DFT results

- InBr(110) (Cmcm)/La2TiO5(100) (Pnma) interface, lattice match 2: r2SCAN+rVV10 with HSE06 band edges ΔE_v (InBr relative to La2TiO5) 3.13 eV, ΔE_c (InBr relative to La2TiO5) -0.655 eV
- Immm Rb2PtS2(011) on Pmn21 Cu3AsS4(010): r2SCAN+rVV10 with HSE06 band edges ΔE_v (Rb2PtS2 relative to Cu3AsS4) 0.275 eV, ΔE_c (Rb2PtS2 relative to Cu3AsS4) 1.72 eV
- ZrO2(100) (P42/nmc)/CaHBr(001) (P4/nmm) interface: r2SCAN+rVV10 with HSE06 band edges ΔE_v (ZrO2 relative to CaHBr) 0.290 eV, ΔE_c (ZrO2 relative to CaHBr) 0.828 eV
- SnTe(100) (Fm-3m)/ScAlN2(010) (Pmc21) [wurtzite (10-10)] interface: r2SCAN+rVV10 with HSE06 band edges ΔE_v (SnTe relative to ScAlN2) 2.24 eV, ΔE_c (SnTe relative to ScAlN2) -1.71 eV
- GeTe(110) (Fm-3m)/LaScO3(001) (Pnma) interface: r2SCAN+rVV10 with HSE06 band edges ΔE_v (GeTe relative to LaScO3) 3.58 eV, ΔE_c (GeTe relative to LaScO3) -1.98 eV
- InSe(0001) (P63/mmc)/Fe3Al2Si3(001) (P-1) interface: r2SCAN+rVV10 with HSE06 band edges ΔE_v (InSe relative to Fe3Al2Si3) -0.677 eV, ΔE_c (InSe relative to Fe3Al2Si3) -0.560 eV
- BaSnF6(10-10) (R-3)/TaON(100) (P21/c) interface: r2SCAN+rVV10 with HSE06 band edges ΔE_v (BaSnF6 relative to TaON) -4.08 eV, ΔE_c (BaSnF6 relative to TaON) 0.593 eV
- I4/mmm CaO2(001) on Pnma GeS(100): r2SCAN+rVV10 with HSE06 band edges ΔE_v (CaO2 relative to GeS) -1.20 eV, ΔE_c (CaO2 relative to GeS) 2.23 eV